First-principles data

Rb9BaCu2Sb4 in P1, middle pair by HSE12 (remark: doubtful: it includes the strain energy of another functional's geometry) -> interaction energy of the pair (negative for attraction) -0.934 eV
LaZr2Ga2 in I4/mmm, neutral Ga-on-La antisite, 25-atom cell by DFT-r2SCAN -> density of states within about 0.4 eV of the Fermi level 1.036 states/eV per atom
NaLiC2N2 in Pmc2_1 by DFT (LDA) (remark: doubtful: it includes the strain energy of another functional's geometry) -> energy of mixing from LiCN and NaCN in the Pnma structure 4.877 meV/atom
Ca2PbBr6 in P-31m, (10-10) surface, 12.6 Å film by DFT-PBEsol -> calculated band gap 3.64 eV
Ni5Ge in Cmme, (110) surface, 8.1 Å film by HSEsol -> calculated band gap 0.00 eV
HfZr4CN4 in I4mm, S substitutional on N (site 2 of 4), 1 in 20 by DFT-r2SCAN -> lattice constant a 3.272 Å, lattice constant c 23.16 Å, mean distance from the doped site to its 6 nearest neighbours 2.483 Å, change in volume per atom 1.873 %
Mg15Sc in P-6m2 by SCAN+rVV10 -> density of states within about 0.4 eV of the Fermi level 0.473 states/eV per atom
AlAsSiS in P3m1, sheet, 1 layer by r²SCAN+D4+SOC (remark: doubtful) -> ionization energy 5.91 eV
Ti2C in I41/amd, Au substituting for Ti, 1 in 16 by DFT-HSE06 -> density of states within about 0.4 eV of the Fermi level 0.457 states/eV per atom
Sr2AuSb in Fm-3m, neutral missing Au atom, 32-atom cell, from the pure elements by DFT (LDA) (remark: doubtful: it includes the strain energy of another functional's geometry) -> formation energy 0.94 eV
Nb5O2 in I4/mmm by optB88-vdW -> density of states within about 0.4 eV of the Fermi level 0.618 states/eV per atom
scheelite-type BaMoO4, Na substitutional on Ba, 1 in 4 by DFT-r2SCAN -> substitution energy 6.32 eV
PdBiAs (001) surface in P2_13, 6.3 Å film by SCAN+rVV10 -> work function 4.55 eV
Ru5Co3Ge2Si6 in P4mm, Ni substituting for Si (site 4 of 6), 8.33% Ni by DFT-PBEsol -> lattice constant a 2.905 Å, lattice constant c 22.61 Å, mean distance from the doped site to its 14 nearest neighbours 2.639 Å, change in volume per atom -0.526 %
ZrTi2PtSi4 in Pm, Ag substitutional on Pt, 1 in 4 by DFT-PBEsol -> density of states within about 0.4 eV of the Fermi level 0.583 states/eV per atom
Bi8O8TeS3 in C2/m by MACE-MPA-0 (machine-learned potential) -> shear modulus (Hill average) 25.59 GPa, Young's modulus (Hill average) 68.65 GPa, highest zone-centre vibration of the computed cell 516.9 cm⁻¹, energy of mixing from Bi2O2S and Bi2O2Te in the Pnnm structure 14.51 meV/atom, Poisson's ratio (Hill average) 0.341, longitudinal speed of sound in a polycrystal 3.445 km/s
Pt2NiAl3 in P-4m2, Ga substitutional on Pt, 1 in 8 by r²SCAN+rVV10 (remark: doubtful: it includes the strain energy of another functional's geometry) -> substitution energy 1.96 eV
LiAuP2 in C2/m by TM (remark: doubtful: the gap is so narrow that the bands may be inverted) -> hole mass (harmonic mean over directions) 0.298 m_e
Mg4ZnSe5 (100) surface in I-4m2, 4.1 Å film by DFT-HSE06 -> calculated smallest direct gap 3.853 eV
Ag4SnSe5 in I4/m by DFT-HSE06 -> density of states within about 0.2 eV of the Fermi level 0.280 states/eV per atom
L12 TaIr3 in Pm-3m, Pd substituting for Ir, 1 in 24 by DFT-HSE06 -> density of states within about 0.4 eV of the Fermi level 0.245 states/eV per atom
Sc5PSe4 in I4/m by DFT-r2SCAN -> lattice constant a 8.632 Å, lattice constant c 5.411 Å
Ge3Te4 in R-3m by DFT-HSE06 -> density of states within about 0.4 eV of the Fermi level 0.438 states/eV per atom
SrCaMnO4 in I4mm, neutral Mn-on-Sr antisite, 28-atom cell by DFT-PBEsol -> net spin moment of the cell 5 μB, largest spin moment on one atom 3.986 μB